Simulation summary

1. sulfur at the Σ13 (431)[-111] symmetric tilt boundary of face-centered cubic Cu, one impurity atom per 0.98 nm²: DFT (r2SCAN) (remark: only its sign was checked against measurements) Rice-Wang ΔW$_{sep}$ per solute, most favorable free-surface site on either side of the fracture (< 0 embrittling) -1.52 eV, ΔW$_{sep}$ (solute at its lowest-energy fracture-surface site) -0.25 J m-2